DFT results

Crystal, Space group, Case, Functional, net magnetic moment μ [μB/atom]
Fe2Ir4Au3, "C2/m, no. 12", -, GGA-PBEsol, 0.73
Fe3PtNi4, "Pmmm, no. 47", uniaxially strained by -1% along [100], GGA-PBEsol, 1.36
FeCo2Pt3, "Cm, no. 8", -, HSE, 1.41
Ba2MnB2O6, C2/m, spins alternating (001) planes, DD-RSH-CAM, 0.00